| Formula | Space group | Case | Functional | Remark | Result |
|---|---|---|---|---|---|
| ZrS₃ (zirconium trisulphide) | P2₁/m, No. 11 | cobalt at the sulfur position (Co_S) (site 1 of 3), substitution level 1/24 | PET-OMat-S (machine-learned potential) | doubtful: it includes the strain energy of another functional's geometry | substitutional energy 1.21 eV |
| V₄N₂PAs | P6̄m2, No. 187 | chlorine at the nitrogen position (Cl_N), substitution level 1/8 | LDA | doubtful: it includes the strain energy of another functional's geometry | substitutional energy 3.70 eV |
| TaNb₂W₂Mo | Amm2, No. 38 | - | PBEsol | - | bulk modulus B 247 GPa |
| Mg₂Cd₃HgS₆ | Cm, No. 8 | - | DD-r2SCANH | - | computed maximum gap around the Fermi energy 2.936 eV; computed electronic gap between occupied and empty levels 2.936 eV |
| MgLaSc₂Pd₄ | R3̄m, No. 166 | - | BEEF-vdW | - | N(E) within ~0.2 eV of E_F 0.692 states/eV per atom |
| CrPt₆Ga | P4/mmm, No. 123 | lead at the gallium position (Pb_Ga), substitution level 1/4 | PBEsol+DMFT | - | largest local d moment surviving at long times in the paramagnet 3.621 Bohr magnetons; maximum instantaneous local moment of a d shell 3.842 Bohr magnetons |
| ScNi₂P₂ | I4/mmm, No. 139 | (100) surface plane, d_slab = 3.7 Å | HSE06 | - | work function Φ 4.09 eV |
| Au₃Sn₄ | C2/m, No. 12 | - | SevenNet-l3i5 (machine-learned potential) | without LO-TO splitting | maximum zone-center phonon frequency (no LO-TO splitting) 122 cm^-1 |
| FeB4 | Pnnm | P substituting for B (6-fold site), 12.5% P | PBEsol | - | cell parameter a 5.079 Å; cell parameter along the b axis 5.485 Å; lattice parameter c 2.967 Å; average distance from the dopant site to its nearest neighbor 1.896 Å; per-atom volume change ΔV/V_0 15.26 % |
| NaNiO₂ (sodium nickel dioxide) | P2₁/c, No. 14 | (110) surface plane, d_slab = 11.7 Å | PBEsol | - | N(E) within ~0.2 eV of E_F 0.343 states/eV per atom; spin polarization around the Fermi energy 61.31 %; largest on-site spin moment 1.088 Bohr magnetons |
| Ca3Hf2SnN6 | C2/m | - | LAK | doubtful | CBM effective mass 0.43 m₀ |
| SrPd2InSn | - | (100) film, about 9 Å thick (on the ordered crystal's own axes), with Pb for the outermost Sn | HSEsol | - | computed bandgap energy 0.00 eV |